First-principles data

formula; space group; case; method; remark; result
WMoGe4; Cmmm; (010) face, slab thickness = 8.2 Å; LDA; -; density of states within about 0.2 eV of the Fermi energy 0.778 states/eV per atom
Ba2SnBi2; P4/mbm; (100) surface, 16.8 Å film; r2SCAN; -; density of states within about 0.2 eV of the Fermi energy 0.356 states/eV per atom
Ca2Zn3Al; Cm; (010) surface, 6.7 Å film; LDA; -; density of states within about 0.2 eV of the Fermi energy 0.686 states/eV per atom
BaIrP; Cmce; (010) surface, 7.7 Å film; r2SCAN; -; density of states within about 0.2 eV of the Fermi energy 0.474 states/eV per atom
BaCa2Mg; P4/mmm; (110) face, slab thickness = 8.3 Å; MS-PBEl; -; density of states within about 0.2 eV of the Fermi energy 1.222 states/eV per atom
TiNb2N3; P-6m2; -; HSE06; -; density of states within about 0.2 eV of the Fermi energy 0.274 states/eV per atom
MgMnP; P4/nmm; (100) face, slab thickness = 3.7 Å; PBEsol; -; "density of states within about 0.2 eV of the Fermi energy 0.624 states/eV per atom; spin polarization near EF -4.50 %; maximum local spin moment 2.070 μ_B"
Sc4HfRu; P4/mmm; (110) face, slab thickness = 9.0 Å; r2SCAN+SOC; -; density of states within about 0.2 eV of the Fermi energy 1.157 states/eV per atom
RuIrCuAl; P4mm; (110) face, slab thickness = 8.1 Å; r2SCAN+D3(BJ); -; density of states within about 0.2 eV of the Fermi energy 0.744 states/eV per atom
La2SnO; -; (001) surface slab, thickness ≈ 9 Å, indices referred to the ordered cell, Y substituted for the outermost La; HSE06; -; density of states within about 0.2 eV of the Fermi energy 0.180 states/eV per atom
CoAl6Ge2; P-62m; (10-10) face, slab thickness = 23.0 Å; SOGGA; -; density of states within about 0.2 eV of the Fermi energy 0.287 states/eV per atom
MoCuAl4; P4/mmm; (101) face, slab thickness = 6.7 Å; vdW-DF3-opt1; doubtful: the cells may differ in a second way, such as a distortion that only some of them made, so their differences needn't come from the stated change; density of states within about 0.2 eV of the Fermi energy 0.534 states/eV per atom
half-Heusler CaAuBi; -; (110) face, slab thickness = 14.5 Å; r2SCAN; -; density of states within about 0.2 eV of the Fermi energy 0.148 states/eV per atom
Mg3IrCu2; P-3m1; (10-10) face, slab thickness = 11.4 Å; WC; -; density of states within about 0.2 eV of the Fermi energy 0.367 states/eV per atom
CaPdBi; -; (110) film, about 7 Å thick; HSE12; doubtful; density of states within about 0.2 eV of the Fermi energy 0.521 states/eV per atom
Ni2In3; P-3m1; (11-20) face, slab thickness = 6.5 Å; r2SCAN; -; density of states within about 0.2 eV of the Fermi energy 0.508 states/eV per atom